Calculated properties

At the PBEsol level, the band of the N-C stretch of CH3 bonded to N (mixed with the C-C stretch of CH3 bonded to C; 2 modes per cell) at the reacting site after the step O-H* + O-Hf(NEtMe)3* → (O)2Hf(NEtMe)2* + HNEtMe (earlier: Hf(NEtMe)4 binds at O-H and loses NEtMe as HNEtMe) on amorphous SiO2 with 4.1 OH per nm² (1.5 nm² cell) (remark: not checked against measurements; one small patch, and a learned potential made the glass; the product may have lower forms; rough, from few k-points) shows an in-plane infrared intensity I_x + I_y per cell of 310 km/mol.
At the rev-vdW-DF2 level, the band of the bend of SiH bonded to three Si (16 modes per cell) on H-saturated Si(100)-2×1 (two H per dimer, one on each Si) (1.2 nm² cell) (remark: not checked against measurements) shows an IR intensity per cell from the dynamic dipole normal to the surface of 1.6 km/mol.
At the PBEsol level, the band of the antisymmetric N-H stretch of hydrogen-bonded NH2 bonded to Si (one mode per cell) at the reacting site after the step N-H* + Hf(NEtMe)4 → N-Hf(NEtMe)3* + HNEtMe on (0001)-oriented β-Si3N4 with 6.0 NH2 and 6.0 NH surface species per nm² (1.5 nm² cell) (remark: not checked against measurements; the product may have lower forms) shows an IR intensity per cell from the dynamic dipole normal to the surface of 27 km/mol.
According to r2SCAN+rVV10, the band of the rock of CH3 bonded to Si (mixed with the antisymmetric Si-C stretch of CH3 bonded to Si; the 3rd highest in wavenumber of 3 such; 2 modes per cell) at the reacting site after the step O-H* + SiMe3(NMe2) → O-SiMe3* + HNMe2 on hydroxylated monoclinic HfO2(001) slab carrying 7.6 bridging OH groups per square nanometer (1.1 nm² cell) (remark: not checked against measurements; the product may have lower forms) has an IR intensity per cell from the dynamic dipole normal to the surface of 0.6 km/mol.
According to rev-vdW-DF2, the band of the bend of NH bonded to three Al (the 3rd highest in wavenumber of 3 such; 2 modes per cell) at the reacting site after the step N-H* + HfCl4 → N-HfCl3* + HCl on AlN(10-10) fully covered with Al–NH2 and N–H groups (one adsorbate per top-layer Al or N) (0.9 nm² cell) (remark: not checked against measurements; the product may have lower forms) has an IR intensity per cell from the dynamic dipole normal to the surface of 7.5 km/mol.
At the r2SCAN+rVV10 level, the band of the Ge-P stretch of PH2 bonded to Ge (mixed with the motion of the slab's own bonds; one mode per cell) at the reacting site after the step PH3(g) → PH2* + H* (at two bonded surface atoms (bare Ge and bare Ge)) on (110)-oriented germanium with hydrogen surface termination outside the reaction site (1.4 nm² cell) (remark: not checked against measurements; this method's intensities are noisy on Si and Ge, and weak ones by twofold or more; the product may have lower forms) shows an IR intensity per cell from the dynamic dipole normal to the surface of 1.0 km/mol.
At the r2SCAN+rVV10 level, the band of the bend of OH bonded to two Al (mixed with the rock of CH3 bonded to Si; the lower in wavenumber of 2 such; 2 modes per cell) at the reacting site after the step O-H* + SiMe2(NMe2)2 → O-SiMe2(NMe2)* + HNMe2 on hydroxyl-terminated α-Al2O3(0001) (15.3 μ-OH/nm²) (1.4 nm² cell) (remark: not checked against measurements; the product may have lower forms; less sure, as it couples to atoms that were held) shows an IR intensity per cell from the dynamic dipole normal to the surface of 15 km/mol.
According to r2SCAN+rVV10, the band of the torsion of OH2 bonded to Ga (the 2nd highest in wavenumber of 3 such; one mode per cell) on GaN(0001) with 0.75 ML OH and 0.25 ML H2O on the top-layer Ga atoms (1.0 nm² cell) (remark: not checked against measurements; the slab has an unscreened polarization field) has an IR intensity per cell from the dynamic dipole normal to the surface of 0.0 km/mol.